Q: What does HSE06+rVV10 on r2SCAN+rVV10 geometries give for one iridium atom on free-standing monolayer 1H-WSe2 with oxygen in place of one selenium of the upper face (adsorbed state reached from the upper face, periodic substrate layer of 81 atoms)?
A: The ε_HOMO relative to E_vac on the atom's side is -5.34 eV and the lowest unoccupied molecular orbital (LUMO) energy with respect to the vacuum on the atom's side of the sheet is -4.09 eV.

Task: estimate the PBEsol on r2SCAN+rVV10 geometries result for a free-standing rutile (P42/mnm) GeO2(101) slab with 5 cation layers (no adsorbates) (remark: not checked against measurements).
Answer: E_surf (mean of both faces) 1.61 J/m², relative energy with respect to the bulk rutile phase (P42/mnm) 466.3 meV per cation and absolute electrostatic potential energy difference between the vacuum regions on either side of the slab 0.00 eV

Task: estimate the LAK on r2SCAN geometries result for an O atom (bonded to 1 Ga and 2 Zn; 2.99 Å from the defect) at an O vacancy (charge +2; the missing O was bonded to 1 In and 2 Zn; nearest metals In at 2.3 Å, Zn at 2.6 Å, Zn at 2.9 Å, Zn at 2.9 Å and Zn at 3.1 Å) in amorphous In-Ga-Zn-O (In:Ga:Zn = 1:3:6) (remark: such values missed their lab check; a learned potential made the glass).
Answer: ¹⁷O quadrupolar coupling constant C_Q 5.17 MHz

Task: estimate the r2SCAN result for H interstitial in amorphous In-Ga-Zn-O (In:Ga:Zn = 3:1:1) (charge state +1, H forms a hydroxyl on an O with one Ga (1.99 Å) and two In neighbours (2.21, 2.51 Å), nearest other O 1.97 Å from H) (remark: a learned potential made the glass; this method's wavenumbers just missed their lab check).
Answer: harmonic vibrational frequency of the O-H stretch 3408 cm^-1, d(O–H) 0.982 angstrom and q_Bader(H) 0.61 e

Q: What does HSE06 on r2SCAN+rVV10 geometries give for a free-standing (010) slab of monoclinic (P21/c) HfO2 with 6 cation layers (-1.5% equibiaxial strain, adsorbate-free) (remark: not checked against measurements; the k-mesh can miss a band edge)?
A: The ionisation energy I (mean of top and bottom faces) is 9.25 eV, the electron affinity E_vac − EC (avg. of both sides) is 3.69 eV and the calculated energy gap (counting any surface states) is 5.56 eV.

Task: estimate the r2SCAN+rVV10 result for the reaction O-H* + HfCl4 → O-HfCl3* + HCl at a full inhibitor layer of CF3COOH (bound by CF3COOH + OH* → C2O2F3* + H2O; 3.4 per nm²) on amorphous SiO2 surface bearing 4.1 OH groups per nm² (1.45 nm² surface unit cell) (remark: one patch of a glass that a learned potential made; the slab has a lower form).
Answer: H–Cl distance of the forming or breaking bond in the activated complex 1.33 angstrom, Hf–O distance of the forming or breaking bond in the activated complex 2.16 angstrom, O–H distance of the forming or breaking bond in the activated complex 1.72 angstrom and Hf–Cl distance of the forming or breaking bond in the activated complex 2.76 angstrom

Task: estimate the optB88-vdW//r2SCAN+rVV10 result for the reaction [C4H10O3Si]H* + MoO2Cl2 → [C4H10O3Si]MoOCl2(OH)* at a full inhibitor layer of butyltrihydroxysilane (bound by Si(nBu)(OH)3 → SiC4H11O3* + ½ H2; 5.6 per nm²), less one molecule per cell, on bare (100) face of TiN (1.78 nm² surface unit cell) (remark: not checked against measurements; the top may be a constrained point on the way into the layer).
Answer: transition-state energy relative to the separated reactants -0.42 eV

Task: estimate the r2SCAN on PBEsol geometries result for randomly placed Ir atoms on Al sites in IrAl (Pm-3m) (11.8 per 100 lattice sites, or 24% of the Al sites) (remark: a cell changed shape, which a film might not allow).
Answer: density of states at the Fermi level 0.43 states/(eV atom)

Task: estimate the r2SCAN result for interstitial Cu diffusion in zinc-blende AlAs (path: the lowest for long-range travel, charge +1) (remark: not checked against measurements).
Answer: ΔP_min, lowest principal value of the transition-state elastic dipole tensor less the orientational average of the ground-state one (P > 0 for expansion) -0.5 eV, ΔP2 (ΔP1 ≤ ΔP2 ≤ ΔP3), principal values of the saddle-point elastic dipole minus the orientation-averaged ground-state dipole, positive = expansive -0.2 eV and maximum eigenvalue of the elastic dipole difference P_saddle − ⟨Pgs⟩, with ⟨ ⟩ the average over orientations (positive = expansive) -0.2 eV

Task: estimate the transition-state theory with Eckart tunneling on PBE0-D3(BJ)//ωB97X-D3(BJ) result for the gas-phase abstraction SiH3N(CH3)2 + CH3 → SiH3N(CH2)(CH3) + CH4.
Answer: log₁₀ of the second-order rate constant (cm³ molecule⁻¹ s⁻¹) in the infinite-pressure limit at 100 °C -15.3, log₁₀ of the second-order rate constant (cm³ molecule⁻¹ s⁻¹) in the infinite-pressure limit at 200 °C -14.9, log₁₀ of the second-order rate constant (cm³ molecule⁻¹ s⁻¹) in the infinite-pressure limit at 300 °C -14.5 and log₁₀ of the second-order rate constant (cm³ molecule⁻¹ s⁻¹) in the infinite-pressure limit at 400 °C -14.2

Task: estimate the CCSD(T)//PBE0-D3(BJ) result for the gas-phase reaction Ti(nPr)Cl3 → TiCl3 + nPr.
Answer: BDE at 298 K 222.9 kJ mol⁻¹

Q: What does r2SCAN give for an In atom (bonded to 4 O; to 5 O without the defect; 2.93 Å from the defect) at an O vacancy holding one H (charge +1; as H on metal; the missing O was bonded to 2 In and 1 Ga; nearest metals Ga at 1.6 Å, In at 2.1 Å, In at 2.9 Å, In at 3.1 Å and Ga at 3.2 Å) in amorphous In-Ga-Zn oxide (In:Ga:Zn = 4:2:3) (remark: such values missed their lab check, which had only other elements; a learned potential made the glass)?
A: The ¹¹⁵In NMR quadrupolar coupling parameter C_Q is 254 MHz and the η (EFG) is 0.46.